First-principles data

Crystal & System & Functional & Remark & Result \\
\hline
otherwise clean Si(001)-(2×1) surface & reaction Ge2H5* → GeH2* + GeH3* (decomposition of an adsorbed fragment; the group's GeH3 moves to a surface Si atom that is bonded to its site, and its Ge atom bonds to a surface Si atom that is bonded to its site) at neighbouring atoms of two dimers in one row (Si-Ge2H5 and Si-H), 2.36 nm² simulation cell & HSE06-D3(BJ)//r2SCAN+rVV10 & not checked against measurements; a state with two lone dangling bonds may have a lower, spin-polarized form & reaction energy ΔE -0.22 eV \\
reaction Ti(N(CH3)2)2(NH2)Cl2* → Ti(N(CH3)2)2Cl2* + NH2* on N/Ti-terminated TiN(100) & - & RPBE//rev-vdW-DF2 & this method puts whole depositions too far uphill & ΔE_r (each adsorbed species calculated separately) 0.32 eV \\
surface reaction CN(ads) → C(ads) + N(ads) on Ru(0001) with 5.9 preadsorbed N atoms per nm² & periodic surface cell of 1.02 square nanometres & RPBE//rev-vdW-DF2 & not checked against measurements & ΔE_r (each adsorbed species calculated separately) 0.62 eV \\
N2H4* → 2 NH2* on Cl-precovered Rh(111) (6.0 Cl/nm²) & periodic surface cell of 1.01 square nanometres & RPBE//rev-vdW-DF2 & not checked against measurements & ΔE_r (each adsorbed species calculated separately) -0.59 eV \\
Zn(C2H5)–acac bond cleavage in Zn(C2H5)(acac)*, leaving Zn(C2H5)* and acac*, on Cu(111) & acac: acetylacetonate & RPBE//rev-vdW-DF2 & this method puts whole depositions too far uphill & ΔE_r (each adsorbed species calculated separately) 0.05 eV \\
a-SiO2 with an OH site density of 4.1 sites/nm² & reaction [C6H4N3]* + MoO2Cl2 → Cl* + [C6H4N3]MoO2Cl at a full inhibitor layer of benzotriazole (bound by benzotriazole + OH* → C6H4N3* + H2O; 2.1 per nm²), less one molecule per cell,, 1.45 nm² periodic slab model & r2SCAN+rVV10 & not checked against measurements; one patch of a glass that a learned potential made; the reference layer relaxed to a lower form; the separated products may be too high; the slab has a lower form & reaction energy between isolated reactants and isolated products 0.84 eV \\
β-Si3N4(0001) with surface group densities of 6.0 nm⁻² (OH) and 6.0 nm⁻² (NH) & reaction Ru(tmm)(CO)3 → Ru(tmm)(CO)2* + CO (Ru(tmm)(CO)3 = tricarbonyl(trimethylenemethane)ruthenium) at a full inhibitor layer of (dimethylamino)trimethylsilane (bound by SiMe3(NMe2) + H* → SiC3H9* + C2H7N; 2.0 per nm²), less one molecule per cell,, 1.50 nm² periodic slab model & ωB97M-V//r2SCAN+rVV10 & not checked against measurements; the slab has a lower form & reaction energy from the separated reactants to the adsorbed products 0.27 eV; reaction energy between isolated reactants and isolated products 0.46 eV \\
dimerized Ge(100)-(2×1) surface saturated with one H atom per dimer atom & reaction Ge-H* + GeH4 → Ge-GeH3* + H2, 1.28 nm² periodic slab model & optB88-vdW//r2SCAN+rVV10 & not checked against measurements; other bonds change too & reaction energy from the separated reactants to the adsorbed products -0.59 eV; reaction energy between isolated reactants and isolated products -0.54 eV; desorption energy of the gaseous by-product 0.05 eV \\
the reaction HBr* + O* → OH* + Br* on Si-terminated tetragonal MoSi2(112) & - & optB88-vdW//rev-vdW-DF2 & not checked against measurements & ΔE_r (each adsorbed species calculated separately) -1.67 eV \\
clean Si(001)-2x1, Ge top layer & reaction Te (adatom) + Ge (top layer) → Te (top layer) + Ge (adatom) (an adatom's exchange into the top layer), 2.36 nm² simulation cell & HSE06-D3(BJ)//r2SCAN+rVV10 & not checked against measurements & reaction energy ΔE -0.33 eV \\
clean Ge(001)-(2×1) & reaction 2 As (top layer) → As2(g) + a dimer vacancy (desorption of a group V dimer) at the two atoms of one dimer (bare As and bare As), 2.56 nm² simulation cell & RPBE//r2SCAN+rVV10 & not checked against measurements & reaction energy with products at infinite separation 3.31 eV \\
dissociation of adsorbed CH3CHCHC into adsorbed CH2CHCHC and H on the Al/Ni-terminated NiAl(110) surface & - & r2SCAN+rVV10//rev-vdW-DF2 & not checked against measurements & ΔE_r (each adsorbed species calculated separately) 0.39 eV \\
TiSi2(131) surface step SiHBr2(ad) → SiHBr(ad) + Br(ad) (Strukturbericht C54, Si/Ti-terminated, cell edges a < b < c) & - & optB88-vdW//rev-vdW-DF2 & not checked against measurements & ΔE_r (each adsorbed species calculated separately) -0.79 eV \\
reaction AlI* + H* → Al* + HI* on Al-terminated θ-CuAl2(001) & - & RPBE//rev-vdW-DF2 & this method puts whole depositions too far uphill & ΔE_r (each adsorbed species calculated separately) 1.18 eV \\
the reaction MoOF* → MoF* + O* on Mo(111) & - & rev-vdW-DF2 & this method puts whole depositions too far uphill & ΔE_r (each adsorbed species calculated separately) 0.16 eV \\
the reaction CH2C(CH2)NC* → CH2CCH2* + CN* on Ni/Si-terminated NiSi(111) & - & RPBE//rev-vdW-DF2 & not checked against measurements & ΔE_r (each adsorbed species calculated separately) -0.66 eV \\
amorphous HfO2 with 6.7 OH per nm² & reaction O-H* + HfCp(NMe2)3 → O-Hf(C5H5)(NMe2)2* + HNMe2 (HfCp(NMe2)3 = (cyclopentadienyl)tris(dimethylamido)hafnium) at a full inhibitor layer of ethanethiol (bound by EtSH + OH* → C2H5S* + H2O; 3.3 per nm²), 1.19 nm² cell & ωB97M-V//r2SCAN+rVV10 & not checked against measurements; a surface atom is drawn up, over an unknown barrier; one patch of a glass that a learned potential made & reaction energy from the separated reactants to the adsorbed products -1.41 eV; reaction energy between isolated reactants and isolated products -1.11 eV \\
surface reaction H2O(ads) + F(ads) → HF(ads) + OH(ads) on Ir(111) & - & RPBE//rev-vdW-DF2 & not checked against measurements & ΔE_r (each adsorbed species calculated separately) 0.23 eV \\
elementary step HF(ads) + O(ads) → OH(ads) + F(ads) on Co(0001) & - & rev-vdW-DF2 & not checked against measurements & ΔE_r (each adsorbed species calculated separately) -0.58 eV \\
the reaction AlH(CH3CH(CH3)O)* → AlH* + CH3CH(CH3)O* on Al-terminated Al3Ti(110) & - & r2SCAN+rVV10//rev-vdW-DF2 & this method puts whole depositions too far uphill & ΔE_r (each adsorbed species calculated separately) 0.44 eV \\
surface reaction WOCl4(ads) + H(ads) → WOCl3(ads) + HCl(ads) on W(110) & - & RPBE//rev-vdW-DF2 & this method puts whole depositions too far uphill & ΔE_r (each adsorbed species calculated separately) 0.78 eV \\
otherwise H-terminated Si(001)-(2×1) & reaction H* + Br* → HBr(g) (recombinative desorption) at the two atoms of one dimer (Si-H and Ge-Br), 2.36 nm² simulation cell & ωB97M-V//r2SCAN+rVV10 & not checked against measurements & reaction energy with products at infinite separation 2.78 eV; surface reaction energy excluding product desorption 2.52 eV; desorption energy of the gaseous product 0.26 eV \\
SiN(CH3)2* + H* → HN(CH3)2* + Si* on the silicon-terminated (110) surface of Mo3Si & - & optB88-vdW//rev-vdW-DF2 & not checked against measurements & ΔE_r (each adsorbed species calculated separately) -0.36 eV \\
the reaction Ta(N(CH3)2)* + H* → Ta* + HN(CH3)2* on Si-terminated TaSi2(10-12) & - & r2SCAN+rVV10//rev-vdW-DF2 & this method puts whole depositions too far uphill & ΔE_r (each adsorbed species calculated separately) 1.21 eV \\